bare tungsten (110) substrate, band of the symmetric C-H stretch of CH3 bonded to C (2 modes per cell) at the reacting site after the step Ru(dmbd)(CO)3 → Ru(dmbd)(CO)2* + CO* (dmbd = 2,3-dimethylbutadiene), in-plane cell area of 1.1 nm²
functional: DFT (PBEsol)
remark: the product may have lower forms
avg. bond length (stretching bonds): 1.107 Å